DFT results

| Formula | Case | Theory | Remark | l = 0 component of the spin population in the atom's PAW augmentation sphere [electrons] | np↑ − np↓ within the atomic PAW sphere [electrons] | d spin density integrated over the atom's PAW sphere [electrons] |
|---|---|---|---|---|---|---|
| amorphous InGaZnO4 cooled from the melt at 270 K/ps | Ga atom (neighbours O at 1.79, 1.89 and 1.90 Å; nearest metal Ga at 2.98 Å; 1.7 Å from the defect) with the most spin in its sphere at an O vacancy (charge +1; the missing O was bonded to 1 In, 1 Ga and 2 Zn; nearest metals Ga at 1.7 Å, In at 2.4 Å, Zn at 2.4 Å, Zn at 2.9 Å and Zn at 3.4 Å) | HSE06 on r2SCAN geometries | a learned potential made the glass; the structure isn't a minimum in HSE06; this form is never the stable one in HSE06 | 0.079 | 0.094 | 0.015 |